{"compound": "Ti6Sn2O", "space_group": "I4/mmm", "method": "DFT (r2SCAN)", "shear modulus [GPa]": 55, "Young's modulus [GPa]": 145}
{"compound": "Dy₂Rh₃In", "space_group": "No. 164", "method": "DFT (r2SCAN)", "shear modulus [GPa]": 47, "Young's modulus [GPa]": 127}
{"compound": "Ga4SnSb2Te", "space_group": "I-4", "method": "r2SCAN+rVV10", "shear modulus [GPa]": 31, "Young's modulus [GPa]": 76}
{"compound": "Y2MoRu3", "space_group": "R-3m", "method": "r2SCAN+rVV10", "shear modulus [GPa]": 49, "Young's modulus [GPa]": 134}